optB86b-vdW predicts that the (110) surface of ZrGe in Pnma (6.8 Å film) (remark: doubtful: it includes the strain energy of another functional's geometry) has a γ_surf of 1.7 J m⁻².

DFT (LDA) predicts that a film, in (100) orientation, of Ca2 In1 Ir2 (roughly 10 angstroms thick, using the ordered phase's crystallographic axes, outermost calcium atoms replaced by barium) has a calculated bandgap energy of 0.0 eV.

DFT (r2SCAN) predicts that a Mn dopant on a Mo site (next to 2 Cu, 8 Mo and 4 Ru) in Cu1 Mo2 Ru1 in P4mm (1/16 substitution) has a density of states within about 0.4 eV of the Fermi energy of 0.900 states/eV per atom, a spin polarisation of the electronic states near the Fermi level of -0.31 %, a total spin moment per cell of 1.885 μB and a largest local magnetic moment (spin contribution) of 3.282 μB.

hybrid DFT (HSE06) predicts that a neutral Al-on-P antisite in ordered AlP0.25As0.75 in Pm (simulation box of 32 atoms) has an average outward breathing displacement of the defect's nearest neighbours of 0.176 Å and a maximum host-atom displacement of 0.209 Å.

DFT (r2SCAN) predicts that a neutral Rh-on-Ta antisite in Cu2 Rh1 Ta1 in I-4m2 (36-site supercell, all Δμ = 0 relative to the elemental phases) has an E_form of 0.4 eV.

DFT (r2SCAN) predicts that a F dopant on an O site (4-fold site) in Na2 O6 Si1 Te1 in R3 (1/24 substitution) has a total spin moment per cell of 1 μB and a largest local magnetic moment (spin contribution) of 0.185 μB.

r²SCAN+rVV10 gives a Fe dopant on an In site (next to 2 N) in As4 In5 N1 in Imm2 (1/15 substitution) (remark: doubtful: it includes the strain energy of another functional's geometry) an energy of substitution of 1.4 eV.

MACE-MPA-0+D3(BJ) (machine-learned potential) predicts that a neutral O vacancy in BaP2O4H4 in Ccce (44-atom cell, from the pure elements) has an E_form of 4.6 eV.

hybrid DFT (HSE06) gives a Sb dopant on an Al site (site 1 of 2) in D022 titanium trialuminide (1/27 substitution) an energy of substitution of 0.5 eV.

DFT (r2SCAN) predicts that a Cd dopant on a Tl site in Cl6 Re1 Tl2 in Fm-3m (1/8 substitution) (remark: not the ground state; doubtful: the cell's symmetry or starting geometry may have kept it from a lower structure) has an energy of substitution of 1.8 eV.

vdW-DF-C09 predicts that the (100) surface plane of Bi1 Ca1 Li1 in Pnma (15.4 Å thick layer) (remark: doubtful: it includes the strain energy of another functional's geometry) has a γ_surf of 1.1 J m⁻².

DFT-PBEsol gives the (110) surface plane of Hg1 In4 Te3 in P2/c (11.1 Å thick layer) a γ_surf of 0.3 J m⁻².

DFT (r2SCAN) gives Ga1 Hf1 Rh2 in I4/mmm a cell parameter a of 4.212 Å and a cell parameter along the c axis of 6.893 Å.

hybrid DFT (HSE06) gives Sb substituting for Te (site 3 of 5) in W4Se3Te5 in P3m1 (1 in 15) a calculated energy gap between occupied and unoccupied states of 0.000 eV.

HSEsol gives the (11-20) surface of CdInSbS in R3m (6.6 Å film) (remark: doubtful: it includes the strain energy of another functional's geometry) a γ_surf of 0.4 J m⁻².

r²SCAN+rVV10 gives a neutral F interstitial in F5 Mn1 Sc1 in C2/c (28-site supercell, all Δμ = 0 relative to the elemental phases) an E_form of -3.2 eV.

DFT (r2SCAN) gives a vanadium dopant on a Ru site in pyrite-type ruthenia (1/8 substitution) a cell parameter a of 4.827 Å, an average distance from the impurity site to the 6 nearest atoms of 1.929 Å and an atomic volume change ΔΩ/Ω_0 of -0.666 %.

DFT (r2SCAN) gives the (100) surface of PuOCl in P4/nmm (5.9 Å film) a largest local magnetic moment (spin contribution) of 4.991 μB.

hybrid DFT (HSE06) gives Bi substituting for Cu in Ba2CuO3 in Immm (1 in 5) (remark: doubtful: the average over energy may be far from the value at the Fermi level itself, and can even change the other way) a density of states within about 0.4 eV of the Fermi energy of 0.095 states/eV per atom.

r²SCAN+D3(BJ)-ATM predicts that the (100) surface plane of Ac1 H1 O2 in P21/m (8.7 Å thick layer) has a calculated bandgap energy of 3.4 eV.

HSE12s predicts that Li5 Sc3 in Cmmm has a B_0 of 29 GPa.

DFT-PBEsol predicts that Mg14 Ni1 Sn1 in P-6m2 has a cell parameter a of 6.236 Å and a cell parameter along the c axis of 10.01 Å.

hybrid DFT (HSE06) gives the (100) surface plane of Al1 As1 In4 Sb4 in Imm2 (9.0 Å thick layer) a calculated lowest direct bandgap of 1.230 eV.

hybrid DFT (HSE06) predicts that a (10-10) film of CsBr (about 13 Å thick) has a calculated bandgap energy of 4.8 eV.

DFT-PBEsol predicts that the (110) surface plane of Al4 Mn1 in I4/m (13.2 Å thick layer) has a mean nearest-neighbour (NN) spacing of 2.625 Å, a distance between the top and bottom atomic planes of the slab of 12.19 Å and a shortest interatomic contact of 2.593 Å.

DFT-PBEsol gives Hf2 In1 Ni4 Zn1 in P-3m1 a B_0 of 162 GPa.

BEEF-vdW predicts that a (101) film of PtTe (about 14 Å thick, with Se for the outermost Te) has an ionization potential (IP) of 5.3 eV.

DFT (LDA) gives Ba3AlO in Pm-3m a density of states within about 0.4 eV of the Fermi energy of 0.795 states/eV per atom.

rVV10 gives an In dopant on a Si site in silicon ditelluride (SiTe2) in C2/c (1/12 substitution) an energy of substitution of -0.1 eV.

sX-LDA predicts that Ag1 I2 Tl1 in I4/mcm has a calculated lowest direct bandgap of 1.933 eV.

hybrid DFT (HSE06) gives La2 O6 Sn1 Sr1 in R3 a volume per atom of 16 Å³ per atom.

TM predicts that Sn substituting for Ga (site 1 of 3) in Ca2IrPd3Ga4 in C222 (1 in 12) (remark: doubtful: it includes the strain energy of another functional's geometry) has an energy of substitution of 0.1 eV.